According to PBE0-1/3, ordered Ga0.25Al0.75Sb0.75As0.25 (Pmm2) (+1.5% (100) biaxial strain) has a volume of 27.9 Å³ per atom.